First-principles data

At the transition-state theory on r2SCAN+rVV10 level, the reaction Ru(tmm)(CO)3 → Ru(tmm)(CO)2* + CO* (Ru(tmm)(CO)3 = tricarbonyl(trimethylenemethane)ruthenium) at a full inhibitor layer of butanethiol (bound by BuSH → C4H9S* + ½ H2; 5.9 per nm²) on pristine Cu(100) (1.01 nm² cell, gas at 10 Pa) (remark: not checked against measurements; a higher saddle may lie on the way; a surface atom is drawn up, over an unknown barrier; an unconfirmed saddle; with estimated vibrations) shows an Arrhenius activation energy E$_{a}$ with the adsorbed state as initial state, T = 250 °C of 3.10 eV, a log10 of the pre-exponential factor for the reaction from the adsorbed state in s⁻¹ at 250 °C of 12.8, a decadic logarithm of the rate coefficient in s⁻¹ for reaction out of the adsorbed state at 250 °C of -17.1 and a log10 of the forward turnover frequency in s⁻¹ at 250 °C, neglecting the reverse reaction of -28.0.

At the transition-state theory on r2SCAN+rVV10 level, the reaction Ru(cymene)(chd·H)* + H2 → RuH(cymene)* + chd·H2 on β-Si3N4(0001) with 6.0 OH and 6.0 NH per nm², carrying the product of O-H* + Ru(cymene)(chd) → O-Ru(cymene)(chd·H)* (1.50 nm² cell, gas at 10 Pa) (remark: not checked against measurements; a lower path may exist; the saddle may be that of another motion; the slab has a lower form) shows an Arrhenius activation energy E$_{a}$ with the adsorbed state as initial state, T = 250 °C of 0.65 eV, a log10 of the pre-exponential factor for the reaction from the adsorbed state in s⁻¹ at 250 °C of 13.2, a decadic logarithm of the rate coefficient in s⁻¹ for reaction out of the adsorbed state at 250 °C of 7.0, a decadic logarithm of the reverse reaction rate constant, k in s⁻¹, at 250 °C of 5.7 and a base-10 logarithm of the reactive sticking coefficient, 250 °C of -6.2.

According to transition-state theory on optB88-vdW//r2SCAN+rVV10, the reaction Ru(tmm)(CO)3 → Ru(tmm)(CO)2* + CO* (Ru(tmm)(CO)3 = tricarbonyl(trimethylenemethane)ruthenium) at a full inhibitor layer of 3-hexyne (bound by hexyne → C6H9* + ½ H2; 3.0 per nm²) on pristine Pt(111) (1.67 nm² cell, gas at 10 Pa) (remark: not checked against measurements; a higher saddle may lie on the way; a surface atom is drawn up, over an unknown barrier; an unconfirmed saddle; the inhibitors move aside, over an unknown barrier; with estimated vibrations) has an Arrhenius activation energy E$_{a}$ with the adsorbed state as initial state, T = 250 °C of 2.63 eV, a decadic logarithm of the rate coefficient in s⁻¹ for reaction out of the adsorbed state at 250 °C of -13.6, a decadic logarithm of the reverse reaction rate constant, k in s⁻¹, at 250 °C of 4.0 and a log10 of the forward turnover frequency in s⁻¹ at 250 °C, neglecting the reverse reaction of -20.6.

At the transition-state theory on optB88-vdW//r2SCAN+rVV10 level, the reaction Ta(NtBu)(NMe2)3 → C10H26N4Ta* + H* (by C-H scission; Ta(NtBu)(NMe2)3 = (tert-butylimido)tris(dimethylamido)tantalum) at a full inhibitor layer of butanethiol (bound by BuSH → C4H9S* + ½ H2; 5.7 per nm²) on pristine Ru(0001) (1.57 nm² cell, gas at 10 Pa) (remark: not checked against measurements; a surface atom is drawn up, over an unknown barrier; from a constrained structure, not a true saddle; with estimated vibrations) shows an Arrhenius activation energy E$_{a}$ with the adsorbed state as initial state, T = 250 °C of 5.13 eV, a decadic logarithm of the rate coefficient in s⁻¹ for reaction out of the adsorbed state at 250 °C of -40.6 and a base-10 logarithm of the reactive sticking coefficient, 250 °C of -52.0.

According to transition-state theory on optB88-vdW//r2SCAN+rVV10, the reaction O-H* + HfCl4 → O-HfCl3* + HCl at a full inhibitor layer of dichlorodimethylsilane (bound by SiMe2Cl2 + H* → SiC2H6Cl* + HCl; 3.3 per nm²) on amorphous HfO2 with 6.7 OH per nm² (1.19 nm² cell, gas at 10 Pa) (remark: not checked against measurements; one patch of a glass that a learned potential made; with estimated vibrations) has an Arrhenius activation energy E$_{a}$ with the adsorbed state as initial state, T = 250 °C of 2.10 eV, a decadic logarithm of the rate coefficient in s⁻¹ for reaction out of the adsorbed state at 250 °C of -7.1, a decadic logarithm of the reverse reaction rate constant, k in s⁻¹, at 250 °C of -1.2, an E$_{a}$,des of the gaseous product at 250 °C (Arrhenius) of 0.22 eV, a 250 °C desorption rate constant of the gaseous product, as log10(k/s⁻¹) of 12.1 and a base-10 logarithm of the reactive sticking coefficient, 250 °C of -17.5.

According to transition-state theory on rev-vdW-DF2//r2SCAN+rVV10, the reaction O-H* + Cu(dmap)2 → O-Cu(dmap)* + Hdmap (Cu(dmap)2 = bis(1-dimethylamino-2-propoxo)copper) at a full inhibitor layer of (dimethylamino)trimethylsilane (bound by SiMe3(NMe2) + H* → SiC3H9* + C2H7N; 2.8 per nm²) on a-SiO$_{2}$ with an OH site density of 4.1 sites/nm² (1.45 nm² cell, gas at 10 Pa) (remark: not checked against measurements; crowded by its periodic images; one patch of a glass that a learned potential made; the slab has a lower form; with estimated vibrations) has an Arrhenius activation energy E$_{a}$ with the adsorbed state as initial state, T = 250 °C of 2.00 eV and a decadic logarithm of the rate coefficient in s⁻¹ for reaction out of the adsorbed state at 250 °C of -9.5.

According to transition-state theory on rev-vdW-DF2//r2SCAN+rVV10, the reaction [C4H9O3P]H* + HfCl4 → [C4H9O3P]HfCl3* + HCl at a full inhibitor layer of butylphosphonic acid (bound by BuPO3H2 → PC4H10O3* + ½ H2; 5.2 per nm²), less one molecule per cell, on uncovered cubic TaN(100) in a distorted form (1.54 nm² cell, gas at 10 Pa) (remark: not checked against measurements; from a constrained structure, not a true saddle; its electronic state is in doubt; the ideal slab's distortion is peculiar to this cell; the reference layer relaxed to a lower form; with estimated vibrations) has an Arrhenius activation energy E$_{a}$ with the adsorbed state as initial state, T = 250 °C of 2.06 eV, a decadic logarithm of the rate coefficient in s⁻¹ for reaction out of the adsorbed state at 250 °C of -8.3 and a base-10 logarithm of the reactive sticking coefficient, 250 °C of -21.2.

According to transition-state theory on rev-vdW-DF2//r2SCAN+rVV10, the reaction [C4H10O3Si]H* + HfCp(NMe2)3 → [C4H10O3Si]Hf(C5H5)(NMe2)2* + HNMe2 (HfCp(NMe2)3 = (cyclopentadienyl)tris(dimethylamido)hafnium) at a full inhibitor layer of butyltrihydroxysilane (bound by Si(nBu)(OH)3 → SiC4H11O3* + ½ H2; 5.4 per nm²), less one molecule per cell, on bare W(110) (1.48 nm² cell, gas at 10 Pa) (remark: not checked against measurements; an unconfirmed saddle; the reference layer relaxed to a lower form; with estimated vibrations) has an Arrhenius activation energy E$_{a}$ with the adsorbed state as initial state, T = 250 °C of 1.50 eV, a decadic logarithm of the rate coefficient in s⁻¹ for reaction out of the adsorbed state at 250 °C of -6.2 and a base-10 logarithm of the reactive sticking coefficient, 250 °C of -20.0.

According to transition-state theory on optB88-vdW//r2SCAN+rVV10, the reaction O-H* + HfCl4 → O-HfCl3* + HCl at a full inhibitor layer of (dimethylamino)trimethylsilane (bound by SiMe3(NMe2) + H* → SiC3H9* + C2H7N; 3.4 per nm²), less one molecule per cell, on Si(100)-(2×1), with one OH and one H on each dimer, and every OH on the same side of the row (1.18 nm² cell, gas at 10 Pa) (remark: not checked against measurements; from a constrained structure, not a true saddle; with estimated vibrations) has an Arrhenius activation energy E$_{a}$ with the adsorbed state as initial state, T = 250 °C of 0.99 eV, a decadic logarithm of the rate coefficient in s⁻¹ for reaction out of the adsorbed state at 250 °C of 3.6 and a base-10 logarithm of the reactive sticking coefficient, 250 °C of -4.3.

According to transition-state theory on rev-vdW-DF2//r2SCAN+rVV10, the reaction MoO2Cl2 → MoO2Cl* + Cl* at a full inhibitor layer of 2,2,6,6-tetramethyl-3,5-heptanedione (enol) (bound by Hthd → C11H19O2* + ½ H2; 1.7 per nm²) on bare TiN(100) surface (1.78 nm² cell, gas at 10 Pa) (remark: not checked against measurements; from a constrained structure, not a true saddle; its electronic state is in doubt; the adsorbed precursor is ionized, so this holds only at about one per cell; the rate leaves out the wait in a deeper state, so may be far too fast; the top may be a constrained point on the way into the layer; with estimated vibrations) has an Arrhenius activation energy E$_{a}$ with the adsorbed state as initial state, T = 400 °C of 0.30 eV and a decadic logarithm of the rate coefficient in s⁻¹ for reaction out of the adsorbed state at 400 °C of 10.0.

According to transition-state theory on ωB97M-V//r2SCAN+rVV10, the reaction O-H* + RuO4 → O-RuO3(OH)* on hydroxylated rutile SnO$_{2}$(110) (4.7 terminal and 4.7 bridging OH per nm²) (1.29 nm² cell, gas at 10 Pa) (remark: r2SCAN+rVV10 missed its lab check on sticking probabilities; its electronic state is in doubt; sensitive to the slab's thickness) has an Arrhenius activation energy E$_{a}$ with the adsorbed state as initial state, T = 250 °C of 1.16 eV, a decadic logarithm of the rate coefficient in s⁻¹ for reaction out of the adsorbed state at 250 °C of -0.2 and a log10 of the forward turnover frequency in s⁻¹ at 250 °C, neglecting the reverse reaction of -8.1.

According to transition-state theory on rev-vdW-DF2//r2SCAN+rVV10, the reaction HfCl4 → HfCl3* + Cl* at a full inhibitor layer of 3-hexyne (bound by hexyne → C6H10*; 0.6 per nm²) on disordered RuO2 layer on Ru(0001), with 3.8 OH per nm² (a model of ruthenium's native oxide) (1.57 nm² cell, gas at 10 Pa) (remark: not checked against measurements; its electronic state is in doubt; one patch of a glass that a learned potential made; with estimated vibrations) has an Arrhenius activation energy E$_{a}$ with the adsorbed state as initial state, T = 250 °C of 0.36 eV, a decadic logarithm of the rate coefficient in s⁻¹ for reaction out of the adsorbed state at 250 °C of 9.6, a decadic logarithm of the reverse reaction rate constant, k in s⁻¹, at 250 °C of 12.6 and a log10 of the forward turnover frequency in s⁻¹ at 250 °C, neglecting the reverse reaction of 4.1.

At the transition-state theory on optB88-vdW//r2SCAN+rVV10 level, the reaction [C4H11O3Si]H* + MoCl5 → [C4H11O3Si]MoCl4* + HCl at a full inhibitor layer of butyltrihydroxysilane (bound by Si(nBu)(OH)3 → SiC4H11O3* + ½ H2; 5.2 per nm²) on pristine Mo(110) (1.54 nm² cell, gas at 10 Pa) (remark: not checked against measurements; an unconfirmed saddle; each molecule is taken to wait as the bound ion; the adsorbed precursor is ionized, so this holds only at about one per cell; the reference layer relaxed to a lower form; with estimated vibrations) shows an Arrhenius activation energy E$_{a}$ with the adsorbed state as initial state, T = 400 °C of 1.56 eV and a decadic logarithm of the rate coefficient in s⁻¹ for reaction out of the adsorbed state at 400 °C of 0.3.

At the transition-state theory on ωB97M-V//r2SCAN+rVV10 level, the reaction O-H* + Zr(NMe2)4 → O-Zr(NMe2)3* + HNMe2 (Zr(NMe2)4 = tetrakis(dimethylamido)zirconium) at a full inhibitor layer of acetylacetone (enol) (bound by Hacac + OH* → C5H7O2* + H2O; 3.0 per nm²) on hydroxylated monoclinic ZrO2(-111), with 4.5 bridging OH per nm² (1.33 nm² cell, gas at 10 Pa) (remark: not checked against measurements; the inhibitors move aside, over an unknown barrier; with estimated vibrations) shows an Arrhenius activation energy E$_{a}$ with the adsorbed state as initial state, T = 250 °C of 2.62 eV, a decadic logarithm of the rate coefficient in s⁻¹ for reaction out of the adsorbed state at 250 °C of -18.4, a decadic logarithm of the reverse reaction rate constant, k in s⁻¹, at 250 °C of 11.8 and a base-10 logarithm of the reactive sticking coefficient, 250 °C of -31.2.

According to transition-state theory on optB88-vdW//r2SCAN+rVV10, the reaction [C4H12NSi]* + Ru(tmm)(CO)3 → [C4H12NSi]Ru(tmm)(CO)2* + CO (Ru(tmm)(CO)3 = tricarbonyl(trimethylenemethane)ruthenium) at a full inhibitor layer of bis(dimethylamino)dimethylsilane (bound by SiMe2(NMe2)2 + H* → SiC4H12N* + C2H7N; 2.0 per nm²) on amorphous MoO$_{3}$ with 4.1 OH/nm² (model of the native oxide on Mo) (1.46 nm² cell, gas at 10 Pa) (remark: not checked against measurements; an unconfirmed saddle; one patch of a glass that a learned potential made; with estimated vibrations) has an Arrhenius activation energy E$_{a}$ with the adsorbed state as initial state, T = 250 °C of 1.71 eV, a decadic logarithm of the rate coefficient in s⁻¹ for reaction out of the adsorbed state at 250 °C of -3.3, a decadic logarithm of the reverse reaction rate constant, k in s⁻¹, at 250 °C of 4.4 and a base-10 logarithm of the reactive sticking coefficient, 250 °C of -14.6.

At the transition-state theory on HSE06-D3(BJ)//r2SCAN+rVV10 level, the reaction Ru(EtCp)2 → C14H17Ru* + H* (by C-H scission, and then H2O leaves to the gas; Ru(EtCp)2 = bis(ethylcyclopentadienyl)ruthenium) at a full inhibitor layer of (dimethylamino)trimethylsilane (bound by SiMe3(NMe2) + H* → SiC3H9* + C2H7N; 2.8 per nm²) on native oxide of Co metal (wurtzite CoO(0001) model, 5.7 bridging OH groups per nm²) (1.40 nm² cell, gas at 10 Pa) (remark: not checked against measurements; from a constrained structure, not a true saddle; the highest top is that of the by-product's leaving; the true top may be higher; with estimated vibrations) shows an Arrhenius activation energy E$_{a}$ with the adsorbed state as initial state, T = 250 °C of 2.96 eV, a decadic logarithm of the rate coefficient in s⁻¹ for reaction out of the adsorbed state at 250 °C of -15.4 and a base-10 logarithm of the reactive sticking coefficient, 250 °C of -28.4.

According to transition-state theory on optB88-vdW//r2SCAN+rVV10, the reaction Ru(tmm)(CO)3 → Ru(tmm)(CO)2* + CO (Ru(tmm)(CO)3 = tricarbonyl(trimethylenemethane)ruthenium) at a full inhibitor layer of aniline (bound by aniline → aniline*; 0.9 per nm²) on amorphous Al2O3 with 7.2 F per nm² (1.11 nm² cell, gas at 10 Pa) (remark: not checked against measurements; an unconfirmed saddle; one patch of a glass that a learned potential made; the slab has a lower form; with estimated vibrations) has an Arrhenius activation energy E$_{a}$ with the adsorbed state as initial state, T = 250 °C of 1.78 eV, a decadic logarithm of the rate coefficient in s⁻¹ for reaction out of the adsorbed state at 250 °C of -4.4, a decadic logarithm of the reverse reaction rate constant, k in s⁻¹, at 250 °C of 10.3 and a base-10 logarithm of the reactive sticking coefficient, 250 °C of -14.6.

According to transition-state theory on r2SCAN+rVV10, the reaction Ru(tmm)(CO)3 → C7H5O3Ru* + H* (by C-H scission, on the surface's metal atoms; Ru(tmm)(CO)3 = tricarbonyl(trimethylenemethane)ruthenium) on bare tetragonal W2N(001), of the β-Mo2N type (1.46 nm² cell, gas at 10 Pa) (remark: this method missed its lab check on sticking probabilities; the adsorbed molecule has a nearly broken bond; the slab has a lower form) has an Arrhenius activation energy E$_{a}$ with the adsorbed state as initial state, T = 250 °C of 0.50 eV, a log10 of the pre-exponential factor for the reaction from the adsorbed state in s⁻¹ at 250 °C of 13.0 and a decadic logarithm of the rate coefficient in s⁻¹ for reaction out of the adsorbed state at 250 °C of 8.2.

At the transition-state theory on r2SCAN+rVV10 level, the reaction WF5* + H2 → WHF4* + HF on Cu$_{2}$O(100) with 5.6 bridging OH/nm² standing in for copper's native oxide, carrying the product of the reaction O-H* + WF$_{6}$ → O-WF$_{5}$* + HF (1.43 nm² cell, gas at 10 Pa) (remark: not checked against measurements; the path was followed in a higher electronic state) shows an Arrhenius activation energy E$_{a}$ with the adsorbed state as initial state, T = 250 °C of 1.55 eV, a log10 of the pre-exponential factor for the reaction from the adsorbed state in s⁻¹ at 250 °C of 10.1, a decadic logarithm of the rate coefficient in s⁻¹ for reaction out of the adsorbed state at 250 °C of -4.8, a decadic logarithm of the reverse reaction rate constant, k in s⁻¹, at 250 °C of 9.2, an E$_{a}$,des of the gaseous product at 250 °C (Arrhenius) of 0.49 eV and a log10(ν$_{des}$ / s⁻¹) of the gaseous product at 250 °C of 15.1.

At the transition-state theory on optB88-vdW//r2SCAN+rVV10 level, the reaction C2H3O2* + H2 → AcOH + H* at a full inhibitor layer of acetic acid (bound by AcOH → C2H3O2* + H*; 3.2 per nm²) on bare C54-TiSi2(001) (1.57 nm² cell, gas at 10 Pa) (remark: r2SCAN+rVV10 missed its lab check on layers' densities and losses; other bonds change too; the saddle covers only part of the step; the slab has a lower form) shows an Arrhenius activation energy E$_{a}$ with the adsorbed state as initial state, T = 250 °C of 0.97 eV, a decadic logarithm of the rate coefficient in s⁻¹ for reaction out of the adsorbed state at 250 °C of 2.1, a decadic logarithm of the reverse reaction rate constant, k in s⁻¹, at 250 °C of 11.7 and a base-10 logarithm of the reactive sticking coefficient, 250 °C of -12.5.

According to transition-state theory on optB88-vdW//r2SCAN+rVV10, the reaction Ru(EtCp)2 → Ru(EtCp)* + EtCp* (Ru(EtCp)2 = bis(ethylcyclopentadienyl)ruthenium) on ZnO(0001) (wurtzite, hydroxylated, bridging OH 5.6/nm²) (1.08 nm² cell, gas at 10 Pa) (remark: r2SCAN+rVV10 missed its lab check on sticking probabilities; crowded by its periodic images; the polar slab has an unscreened field; the saddle covers only part of the step) has an Arrhenius activation energy E$_{a}$ with the adsorbed state as initial state, T = 250 °C of 1.49 eV, a decadic logarithm of the rate coefficient in s⁻¹ for reaction out of the adsorbed state at 250 °C of -1.3, a decadic logarithm of the reverse reaction rate constant, k in s⁻¹, at 250 °C of 1.6 and a log10 of the forward turnover frequency in s⁻¹ at 250 °C, neglecting the reverse reaction of -4.2.